Calculated properties

LiMgAs (space group P4/nmm, no. 129) by PBE+D3(BJ) -> mean atomic volume 17 Å3/atom
AgCrSeTe (space group R3m, no. 160) by PBEsol -> mean atomic volume 26 Å3/atom